First-principles data

- amorphous Ga-Zn mixed oxide with a molar Ga-to-Zn ratio of 1:2, Ga atom (bonded to 5 O; 2.40 Å from the defect) at interstitial H (charge +1; as a hydroxyl; nearest metals Ga at 2.4 Å, Zn at 2.5 Å, Zn at 2.6 Å, Zn at 2.8 Å and Ga at 2.9 Å): HSE06 on r2SCAN geometries (remark: such values missed their lab check; a learned potential made the glass; includes a lasting rearrangement of the glass) ⁷¹Ga quadrupolar coupling constant C_Q -13.3 MHz